Computed values

Calculations on the F(S) defect in Na₃AsS₃ (P2₁3) with r²SCAN with HSE06 band edges yield a no. of unpaired electrons for defect charge +1 of 0.00, a no. of unpaired electrons for defect charge 0 of 1 and a no. of unpaired electrons for defect charge -1 of 0.00.

Calculations on Ba₃Zn₆Si₄TeO₂₀(110) (C2/m) (top layer O (out of ZnO), then Te, O, ZnO and O) with DFT-r2SCAN yield a workfunction of 5.99 eV.